Calculations on SiGe (space group F-43m) doped with 3.7×10²⁰ cm⁻³ O occupying 1.56% of the Ge sublattice (ordered alloy, periodic array of neutral dopants, at the undoped r2SCAN lattice, site symmetry mm2, no spin-orbit coupling) with TASK on r²SCAN geometries (remark: not checked against measurements) yield a calculated in-gap impurity band centroid above the valence band edge of 0.61 eV, a calculated E<sub>min</sub> − E<sub>VBM</sub> for the impurity band in the gap of 0.41 eV, a calculated energy above the VBM of the top of the impurity band in the bandgap of 0.84 eV, an in-gap impurity band (IB) occupancy of 0.0 %, a degree of localisation on O of the impurity band in the gap of 1 % and a proportion of the impurity-induced gap states on the oxygen atom's nearest neighbours of 42 %.
Calculations on the gas-phase protolysis Nb(NH2)2Cl3 + NH3 → Nb(NH2)3Cl2 + HCl with transition-state theory with Eckart tunneling on ωB97M-V//ωB97X-D3(BJ) (remark: this method missed its lab check on rates) yield a log10 of the per-collision reaction probability at 100 °C in the high-pressure limit of -9.2, a log10 of the per-collision reaction probability at 200 °C in the high-pressure limit of -8.3, a log10 of the per-collision reaction probability at 300 °C in the high-pressure limit of -7.6 and a log10 of the per-collision reaction probability at 400 °C in the high-pressure limit of -7.2.